ZrInBa₂O₆ (space group P4/mmm); r2SCAN; magnetization 0.076 T; spin polarisation at the Fermi level -90 %
SnIn₃Ir (space group C2/m); r2SCAN; ΔHf -0.1 eV atom⁻¹
Zn₂AuY (space group Cmcm); r2SCAN; ⟨q_Bader⟩(Y) 1.72 e; ⟨q_Bader⟩(Au) -1.42 e; ⟨q_Bader⟩(Zn) -0.15 e
InRhMg₂ (space group P4/mmm); r2SCAN; bare intraband plasma frequency ħω_p 6.66 eV; lowest bare plasma energy over all polarisations 6.26 eV; lowest plasmon energy 12.18 eV; localised surface plasmon Q factor (−ε1/ε2) for 633 nm light 0.86; solar absorptance of an opaque sample 28 %; visible transmittance T_vis at a film thickness of 10 nm 28 %
Ba₅GeBr₅ (space group C2/m); r²SCAN+rVV10; shortest Ba–Ge distance 3.18 angstrom; shortest Ba–Br distance 3.28 angstrom
HgSbAs (space group R3m); r²SCAN+rVV10; mean Bader basin volume V_Bader of Hg 32.5 Å3; mean Bader basin volume V_Bader of Sb 28.3 Å3; mean Bader basin volume V_Bader of As 25.3 Å3
Si₃C (space group P4̄m2); r2SCAN; optical absorption per unit volume of a small spherical particle in water between 400 and 700 nm 2.2 μm²/μm³; optical absorption per unit volume of a small spherical particle in water between 700 and 1350 nm 2.6 μm²/μm³
Ce₂P₃N₇ (space group C2/c); r2SCAN; electron effective mass along [010] 12 m_e; electron mass parallel to the a-axis 18 m_e; effective electron mass along c* 45 m_e